Simulation summary

Crystal & Symmetry & Case & Functional & Remark & Result \\
\hline
unmodified molybdenum (110) & - & ordered monolayer of the amine C4H11N (R-NH2 → RNH2*, R = butyl) & BEEF-vdW on rev-vdW-DF2 geometries & this kind of calculation missed its lab check & most stable coverage by energy per molecule (among 3.58, 4.09 and 4.77) 3.58 molecules/nm² \\
slab model of the orthorhombic Pca21 ZrO$_2$ (011) surface (free-standing, 8 cation layers) & - & polar direction c, strained +1.5% along both in-plane directions, compensating ions added per 39 Å² cell: 1 OH⁻ on the positive side, 1 H⁺ on the negative side & r2SCAN+rVV10 & not checked against measurements; rough, as the bare film leaves this phase & H$_2$O uptake energy of the bare film, normalised to the number of charge pairs placed on its faces (negative if favourable) -1.118 eV \\
Hf$_{0.5}$Zr$_{0.5}$O$_2$, tetragonal, S.G. P42/nmc, 9.38% of cation sites occupied by Ti & - & no applied stress, one SQS realization with cell contents Zr$_{15}$Hf$_{14}$Ti$_3$O$_{64}$ & LDA & not checked against measurements & minimum pseudocubic lattice parameter 4.999 Å; second-longest pseudocubic lattice parameter 5.013 Å; largest pseudocubic lattice parameter 5.131 Å \\
bare α-Al$_2$O$_3$ (0001) substrate & - & surface O atom (bonded to 2 Al, and to Si of the adsorbate; 0.2 Å above the adsorbate-free surface's top heavy atom) beside reacted Si2H6 (split into H5Si2 (on O) and H (on Al)), 0.73 nm⁻² coverage & r2SCAN ΔSCF on r2SCAN+rVV10 geometries & its lab check passed, but had no case like this; other products may be lower & BE(O 1s) relative to E$_{vac}$ of the surface prior to adsorption (single-line experimental calibration) 537.18 eV; O 1s relative binding energy (substrate line set to zero) 1.84 eV; O 1s core-level shift excluding final-state screening, relative to the same line of the substrate 1.76 eV; O 1s XPS shift due to final-state effects, measured from the substrate's own peak 0.08 eV \\
the aqueous cleavage of the Ge-Si bond of GeH3-SiH3 (a cluster model of SiGe) by water & - & 3 further explicit waters, in pure water, direct path with no adduct & DLPNO-CCSD(T)/CBS//B3LYP-D4 plus ωB97M-V/SMD solvation & this method missed its lab check; the change with temperature is unreliable; ωB97M-V's barriers for Ge and SiGe are far above those from measured etch rates & log₁₀(k$_{TST}$/s⁻¹) per bond (pure H₂O, 80 °C) -19.8; log₁₀(k$_{TST}$/s⁻¹) per bond (pure H₂O, 160 °C) -15.0 \\
Rh3P2 & P-4m2 & r2SCAN structure & LAK & the lattice has imaginary phonons at 295 K in one or more functionals & ballistic-limit conductance per cross-sectional area, current crossing the (001) plane 0.522 ×10¹⁵ S/m²; ballistic-limit conductance per cross-sectional area, current crossing the (100) plane 0.481 ×10¹⁵ S/m²; ballistic-limit conductance per cross-sectional area, current crossing the (110) plane 0.463 ×10¹⁵ S/m²; ballistic-limit conductance per cross-sectional area, current crossing the (101) plane 0.477 ×10¹⁵ S/m²; ballistic-limit conductance per cross-sectional area, current crossing the (111) plane 0.462 ×10¹⁵ S/m² \\
α-cristobalite SiO2(101) with 4.9 single silanols per nm² & - & reaction O-SiPh(OMe)2* + H2O → O-Si(OH)(OMe)2* + C6H6 (co-reactant's ligand exchange; following O-H* + SiPh(OMe)3 → O-SiPh(OMe)2* + MeOH; the grafted Si is bonded to one O of the surface), 1.63 nm² cell & r2SCAN+rVV10 & this method missed its lab check on barriers & activation barrier relative to the adsorbed state 2.08 eV; transition-state energy relative to the separated reactants 1.31 eV; reverse barrier height with respect to the products in their adsorbed state 2.55 eV \\
an isolated pair of neutral Mg and Hf atoms & - & lowest electronic state found, spin-unrestricted & scalar-relativistic CCSD(T) & unlike r2SCAN's & N↑ − N↓ at 0.3 Å separation 0.00; N↑ − N↓ at 0.6 Å separation 0.00; N↑ − N↓ at 1.4 Å separation 0.00; N↑ − N↓ at 1.8 Å separation 0.00; N↑ − N↓ at 2 Å separation 2; N↑ − N↓ at 2.2 Å separation 2 \\
4H-SiC & - & nearest-neighbor H$_{\mathrm{i}}$–V$_{\mathrm{Si}}$ pair, 4H polytype, charge -2, spin 1/2, on the quasi-cubic site of Si, about C1 symmetry, nucleus: Si with 4 C at 1.84 to 1.90 Å, 1.84 Å from the atom with the most spin & HSE06 & the isotropic part lacks core polarization & ²⁹Si HFC A$_{xx}$ (principal value of smallest magnitude) 28.9 MHz; ²⁹Si hyperfine parameter A$_2$ (principal values ordered by magnitude) 31.2 MHz; ²⁹Si A-tensor eigenvalue of greatest magnitude 33.7 MHz \\
an O vacancy in amorphous In-Ga-Zn oxide (In:Ga:Zn = 4:2:3) & - & 168-atom sample no. 3 & HSE06 + transition-state theory with r2SCAN prefactors & a learned potential made the glass; not checked against measurements; corrected for the glass's own relaxation & log10 defect diffusivity (cm²/s), 100 °C, E$_F$ at conduction band minimum, trapping at q = 0 -22.8; log10 defect diffusivity (cm²/s), 200 °C, E$_F$ at conduction band minimum, trapping at q = 0 -18.2; log10 defect diffusivity (cm²/s), 300 °C, E$_F$ at conduction band minimum, trapping at q = 0 -15.1; log10 defect diffusivity (cm²/s), 400 °C, E$_F$ at conduction band minimum, trapping at q = 0 -12.8 \\
near-interfacial H_i defect in an a-HfO$_2$/a-In$_3$GaZn$_2$O$_8$ stack & - & on the a-In$_3$GaZn$_2$O$_8$ side, 3.0 Å from interface 1, bonds: 1 O at charge +1, 1 Ga and 1 In at charge -1 & HSE06 & one site in one model & M$_{tot}$ (spin) for charge state 0 1 μB; q$_{IAO}$(H), charge state 0 0.05 e; maximum Hirshfeld spin moment on a single atom (H), charge state 0 0.60 μB \\
B1-phase GaN with In occupying 16.7% of cation sites & - & no applied stress, one SQS realization with cell contents Ga$_{40}$In$_8$N$_{48}$ & PBEsol & not checked against measurements & a-axis length 4.328 Å \\
C substituting for Si at the coincidence interface of Si-terminated CoSi2(111) with Si-terminated 3C-SiC(111) & - & substituting on the most open Si site, one solute atom per 1.10 nm², matched at 9:13 surface cells, rotated by 13.9°, SiC strained by 1.5% and 1.5% & r²SCAN & not checked against measurements; an idealized interface, with no sites tried inside the SiC & segregation energy relative to a substitutional site in bulk CoSi$_2$ (negative = favorable segregation) -1.14 eV \\
Al & Fm-3m & pair of H atoms occupying interstitial sites, pair at 4.00 Å in a cell of 108 lattice sites, no bridging host atoms, 4 Al in the first shell of each H & RPBE on rescaled r2SCAN geometries & not checked against measurements; takes r2SCAN's k-mesh correction, which is too large for this functional & E$_{bind}$ (> 0 attractive, < 0 repulsive) -0.001 eV \\
bcc W(110) under a thin melt-quenched Al2O3 layer & - & layer of 48 atoms per nm², mean of 2 samples, 114 Å² surface cell & r²SCAN & a learned potential made the layer & mean interatomic distance of bonded W–Al pairs linking added atoms and substrate 2.88 Å; mean interatomic distance of bonded W–O pairs linking added atoms and substrate 2.17 Å \\
gas-phase electron collision with CF$_3$CH=CHF that yields a singly charged atomic hydrogen cation, neutral CF$_3$CHCF and 2 free electrons & - & parent molecule: (E)-1,3,3,3-tetrafluoropropene & B2GP-PLYP-D3(BJ)//ωB97X-D3(BJ) & this method's mean absolute error is over its lab check's limit & thermochemical threshold at 0 K 18.37 eV \\
HBr adsorbed on Ru(0001) bearing a monolayer H overlayer in fcc hollows & - & molecular adsorption, coverage 0.99 nm⁻² & r2SCAN+rVV10 & not checked against measurements & binding energy to the surface (negative if bound) -0.21 eV \\
the gas-phase protolysis BF3 + HCl → BClF2 + HF & - & - & ωB97X-D3(BJ) & - & singlet TS entropy relative to isolated reactants (T = 298 K, p = 1 bar) -136.0 J/(mol K); ΔZPVE from the separated reactants to the singlet TS 0.0 kJ/mol \\
an isolated pair of neutral Cl and Ir atoms & - & lowest electronic state found, classical scattering by the repulsive part of the potential, Ir striking Cl at rest, by laboratory energy & scalar-relativistic r2SCAN & not checked against measurements & S$_n$ at 642 eV 677 eV Å²; S$_n$ at 1927 eV 1310 eV Å²; S$_n$ at 6422 eV 2380 eV Å²; S$_n$ at 19267 eV 3680 eV Å² \\
isolated neutral Tc–Ir diatomic system & - & positive sign corresponds to δ+ on Ir, lowest electronic state obtained & scalar-relativistic r2SCAN & - & dipole moment with the atoms 0.35 Å apart 0.53 D; dipole moment with the atoms 0.4 Å apart -2.58 D; dipole moment with the atoms 0.45 Å apart -2.11 D; dipole moment with the atoms 0.5 Å apart -1.68 D; dipole moment with the atoms 0.6 Å apart 1.47 D; dipole moment with the atoms 0.7 Å apart 0.88 D \\
Rh(CO)$_4$* → Rh(CO)$_3$* + CO* on Rh(111) with 4.0 CO/nm² preadsorbed & - & in-plane cell area 1.01 nm² & harmonic transition-state theory on optB88-vdW//rev-vdW-DF2 & the same calculation in rev-vdW-DF2 missed its lab check on clean surfaces' barriers; a ligand is bound by another atom than usual & base-10 logarithm of the forward reaction rate constant in s⁻¹ at 200 °C 12.1; base-10 logarithm of the forward reaction rate constant in s⁻¹ at 300 °C 12.3; base-10 logarithm of the forward reaction rate constant in s⁻¹ at 400 °C 12.5 \\
freestanding (001) film of orthorhombic TiO$_2$ (brookite, space group Pbca) with a thickness of 6 cation layers & - & planes indexed using lattice constants 9.2, 5.4, 5.1 Å, after adsorption of 5 H$_2$O on each face of the 50 Å² cell & r2SCAN+rVV10 & not checked against measurements; some molecules are loosely bound and turn easily; sensitive to the arrangement of H & average bond length of 2-fold coordinated O at the surface with the higher vacuum level 1.83 Å; mean net atomic charge from Bader analysis for oxygen bonded to 2 cations at the surface with the higher vacuum energy level -1.09 e; average bond length of 3-fold coordinated O at the surface with the higher vacuum level 1.96 Å; mean net atomic charge from Bader analysis for oxygen bonded to 3 cations at the surface with the higher vacuum energy level -1.18 e; mean bond length of OH with 1 nearest-neighbour cation at the face of higher vacuum energy 1.93 Å; average net Bader charge of OH with 1 cation neighbor at the higher-vacuum-level surface -0.63 e \\
the reaction CH* → C* + H* on Al/Ni-terminated NiAl(110) & - & - & harmonic transition-state theory on optB88-vdW//rev-vdW-DF2 & the same calculation in rev-vdW-DF2 missed its lab check on barriers & base-10 logarithm of the forward reaction rate constant in s⁻¹ at 200 °C 1.7; base-10 logarithm of the forward reaction rate constant in s⁻¹ at 300 °C 3.8; base-10 logarithm of the forward reaction rate constant in s⁻¹ at 400 °C 5.2; log10 of the reverse reaction rate per site in s⁻¹ at unit coverages and 300 °C 5.7 \\
nitrogen substituting for oxygen in amorphous InGaZnO$_4$ with a low density of 5.24 g/cm³ & - & charge 0, with N bonded to Zn at 1.96 Å, Zn at 2.18 Å, In at 2.22 Å, In at 2.24 Å & r²SCAN & a learned potential made the glass & Bader charge q$_{Bader}$ of that N -1.22 e \\